| Compound | System | Functional | Remark | Result |
|---|---|---|---|---|
| amorphous Si$_{3}$N$_{4}$, surface groups: 4.3 NH$_{2}$/nm² + 4.3 NH/nm² | reaction [C2H3O2]* + Ru(tmm)(CO)3 → [C2H3O2]Ru(tmm)(CO)2* + CO (Ru(tmm)(CO)3 = tricarbonyl(trimethylenemethane)ruthenium) at a full inhibitor layer of acetic acid (bound by AcOH + NH2* → C2H3O2* + NH3; 4.3 per nm²), less one molecule per cell,, 1.16 nm² cell | ωB97M-V//r2SCAN+rVV10 | not checked against measurements; its edge-sharing tetrahedra may be unusually reactive; one patch of a glass that a learned potential made; the slab has a lower form | reaction energy (from the separated reactants to the adsorbed products) 0.33 eV; reaction energy (from the separated reactants to the separated products) 0.64 eV |
| ring-opening reaction of cyclo[C(C)CCC(C)CHCH]* to adsorbed CCCHCHC(C)CC over Ru(10-15) | - | RPBE//rev-vdW-DF2 | not checked against measurements | reaction energy (each species adsorbed separately) -0.66 eV |
| amorphous SiO2 with 4.1 OH per nm² | reaction O-H* + MoCl5 → O-MoCl4* + HCl at a full inhibitor layer of butyl(dimethylamino)dimethylsilane (bound by SiMe2(nBu)(NMe2) + H* → SiC6H15* + C2H7N; 2.1 per nm²), 1.45 nm² cell | rev-vdW-DF2//r2SCAN+rVV10 | not checked against measurements; one patch of a glass that a learned potential made; the slab has a lower form | reaction energy (from the separated reactants to the adsorbed products) 0.64 eV; reaction energy (from the separated reactants to the separated products) 0.37 eV |
| the reaction dmap* + N2H4* → Hdmap* + NH2NH* on Ni(111) | Hdmap: 1-dimethylamino-2-propanol, dmap: 1-dimethylamino-2-propoxide | r2SCAN+rVV10//rev-vdW-DF2 | not checked against measurements | reaction energy (each species adsorbed separately) 0.60 eV |
| HI* + Br* → HBr* + I* on Mo(110) (6.2 Br/nm² precoverage) | 1.12 nm² cell | rev-vdW-DF2 | not checked against measurements | reaction energy (each species adsorbed separately) 0.01 eV |
| bare Cu(111) | reaction RuO4 → RuO3* + O*, 0.88 nm² cell | r2SCAN+rVV10 | not checked against measurements | reaction energy (from the separated reactants to the adsorbed products, with the surface annealed) -3.31 eV |
| amorphous HfO$_{2}$ with 6.7×10¹⁴ OH/cm² | reaction O-H* + HfCpCl3 → O-Hf(C5H5)Cl2* + HCl (HfCpCl3 = trichloro(cyclopentadienyl)hafnium), 1.19 nm² cell | rev-vdW-DF2//r2SCAN+rVV10 | not checked against measurements; one patch of a glass that a learned potential made | reaction energy (from the separated reactants to the separated products) -0.85 eV |
| reaction Ti(N(CH3)2)2(Cp)* → Ti(N(CH3)2)(Cp)* + N(CH3)2* on Si-terminated C54-TiSi2(111) | - | optB88-vdW//rev-vdW-DF2 | this method puts whole depositions too far uphill | reaction energy (each species adsorbed separately) -0.55 eV |
| fluorinated wurtzite ZnO(10-10), with 11.9 F per nm² | ligand transfer F* + Al(C2H5)3 → C2H5* + AlF(C2H5)2, which hands C2H5 to a top Zn atom (originally bonded to 4 F and 1 O), 1.34 nm² cell | RPBE//r2SCAN+rVV10 | not checked against measurements; the surface is metastable, as it has a lower form | reaction energy (from the separated reactants to the separated products) -0.32 eV |
| formation of CH$_{2}$* and CH* from CH$_{2}$CH* on (10-11)-oriented hexagonal MoSi$_{2}$ with a terminating Si layer | - | optB88-vdW//rev-vdW-DF2 | not checked against measurements | reaction energy (each species adsorbed separately) -0.10 eV |
| Mo(NH)(CO)$_{3}$* → MoN(CO)$_{3}$* + H* on the Mo/N-terminated β-Mo$_{2}$N(001) surface | - | r2SCAN+rVV10//rev-vdW-DF2 | this method puts whole depositions too far uphill | reaction energy (each species adsorbed separately) 0.33 eV |
| O$_{3}$(ads) → O$_{2}$(ads) + O(ads) on MeCp-covered Ir(111) (1.2 MeCp/nm²) | 1.61 nm² cell | r2SCAN+rVV10//rev-vdW-DF2 | not checked against measurements; an adsorbed state may be short-lived; it may split as it lands | reaction energy (each species adsorbed separately) -2.28 eV |
| clean, fully strained Si$_{0.5}$Ge$_{0.5}$(001)-2×1, lattice-matched in plane to Si (strain −2.0%) | reaction AsH3(g) → AsH2* + H* (dissociative adsorption; AsH2 goes to the Ge atom and H to the Si atom) at the two atoms of one dimer (bare Si and bare Ge), 2.36 nm² cell | rev-vdW-DF2//r2SCAN+rVV10 | not checked against measurements; one random arrangement of the alloy | reaction energy (from the separated reactants to the product) -1.90 eV |
| otherwise clean Si(001)-2×1, strained by +3.0% in its plane | reaction SiH2* → SiH* + H* (decomposition of an adsorbed fragment; the group's H moves to a surface Si atom that is bonded to its site) bridging neighbouring atoms of two dimers in one row (Si and Si), 2.51 nm² cell | rev-vdW-DF2//r2SCAN+rVV10 | not checked against measurements; a bare dimer is flat rather than buckled in some state; a state with two lone dangling bonds may have a lower, spin-polarized form; on this stretched face a flat dimer may be lower; the reference surface isn't in its lowest form | reaction energy 0.14 eV |
| hydrogenated amorphous silicon (a-Si:H) containing 10% hydrogen (H$_{12}$Si$_{108}$ supercell) | reaction Si-Si + H2 → Si-H + H-Si of one molecule with one Si-Si bond, lowest found in a search over such bonds | rev-vdW-DF2 on r2SCAN+rVV10 geometries | the same calculation in r2SCAN+rVV10 missed its lab check on reaction energies; a learned potential made the glass; some cells of the glass have a lower form | reaction energy (from the free gas and the empty glass, negative if favourable) -1.13 eV |
| the reaction SiCl(CH3)3* → Si(CH3)3* + Cl* on Co(0001) | - | r2SCAN+rVV10//rev-vdW-DF2 | not checked against measurements | reaction energy (each species adsorbed separately) -1.02 eV |
| amorphous TiO$_{2}$ with 4.1×10¹⁴ OH/cm² | reaction Ru(tmm)(CO)3 → Ru(tmm)(CO)2* + CO (Ru(tmm)(CO)3 = tricarbonyl(trimethylenemethane)ruthenium) at a full inhibitor layer of acetic acid (bound by AcOH + OH* → C2H3O2* + H2O; 4.1 per nm²), less one molecule per cell,, 1.46 nm² cell | ωB97M-V//r2SCAN+rVV10 | not checked against measurements; its electronic state is in doubt; one patch of a glass that a learned potential made | reaction energy (from the separated reactants to the adsorbed products) 0.33 eV; reaction energy (from the separated reactants to the separated products) 0.62 eV |
| reaction Al(CH3)2(Cp)* → Al(CH3)(Cp)* + CH3* on Al/Sc-terminated Al3Sc(111) | - | rev-vdW-DF2 | this method puts whole depositions too far uphill | reaction energy (each species adsorbed separately) -0.05 eV |
| amorphous Al2O3 with 7.2 OH per nm² | reaction O-[C4H12NSi]* + WCl5 → O-WCl4* + [C4H12NSi]Cl at a full inhibitor layer of bis(dimethylamino)dimethylsilane (bound by SiMe2(NMe2)2 + H* → SiC4H12N* + C2H7N; 1.8 per nm²), less one molecule per cell,, 1.11 nm² cell | r2SCAN+rVV10 | not checked against measurements; one patch of a glass that a learned potential made; other bonds change too; the slab has a lower form | reaction energy (from the separated reactants to the adsorbed products) -1.26 eV; reaction energy (from the separated reactants to the separated products) -0.83 eV |
| reaction TiCp(NH)* → Ti(Cp)* + NH* on N/Ti-terminated TiN(100) | - | optB88-vdW//rev-vdW-DF2 | this method puts whole depositions too far uphill | reaction energy (each species adsorbed separately) 2.21 eV |
| IrCl(CO)* → IrCl* + CO* on Si-terminated IrSi(011) (lattice parameters b < a < c) | - | r2SCAN+rVV10//rev-vdW-DF2 | this method puts whole depositions too far uphill | reaction energy (each species adsorbed separately) 0.70 eV |
| amorphous WO3 with 4.1 OH per nm² (a model of tungsten's native oxide) | reaction O-H* + Ru(EtCp)2 → O-Ru(EtCp)* + EtCpH (Ru(EtCp)2 = bis(ethylcyclopentadienyl)ruthenium) at a full inhibitor layer of acetic acid (bound by AcOH + OH* → C2H3O2* + H2O; 3.4 per nm²), 1.46 nm² cell | r2SCAN+rVV10 | not checked against measurements; one patch of a glass that a learned potential made | reaction energy (from the separated reactants to the adsorbed products) 0.46 eV; reaction energy (from the separated reactants to the separated products) 0.73 eV |
| surface reaction Rh(cyclo[C(CHCH$_{3}$)CHCHCHCH])(cod)(ads) → Rh(cod)(ads) + cyclo[C(CHCH$_{3}$)CHCHCHCH](ads) on Rh(111) | cod: 1,5-cyclooctadiene | RPBE//rev-vdW-DF2 | this method puts whole depositions too far uphill | reaction energy (each species adsorbed separately) -1.11 eV |
| bare W(110) | reaction TiCl4 → TiCl3* + Cl* (dissociative adsorption), 1.13 nm² cell | rev-vdW-DF2//r2SCAN+rVV10 | not checked against measurements; other bonds change too | reaction energy (from the separated reactants to the product) -3.55 eV |
| the reaction Al(CH3)Cl* → Al(CH3)* + Cl* on Al-terminated RuAl(100) | - | r2SCAN+rVV10//rev-vdW-DF2 | this method puts whole depositions too far uphill | reaction energy (each species adsorbed separately) 0.69 eV |